Computed values

clean Ru(0001), surface Ru atom (bonded to H and 9 Ru; level with the adsorbate-free surface's top heavy atom) beside reacted Hf(MeCp)2Me(OMe) (split into C13H17HfO (on Ru) and CH3 (on Ru)), coverage 0.63 per nm²
functional: RPBE ΔSCF on r2SCAN+rVV10 geometries
remark: its lab check passed, but had no case like this; other products may be lower
core-level Ru 3d5/2 binding energy (from the Fermi level, calibrated to one measured line): 279.68 eV
core-level Ru 3d5/2 binding-energy shift (relative to the substrate's own line): -0.32 eV